compound, symmetry, theory, energy above the convex hull [meV per atom], atomization energy per atom [eV per atom], ρ_calc [g/cc]
La2CuScSe5, "Cmc2_1, #36", r²SCAN, 0.0, 5.05, 6.01
CaLa2Se4, "Fd-3m, #227", r2SCAN+rVV10, 149, 5.27, 4.42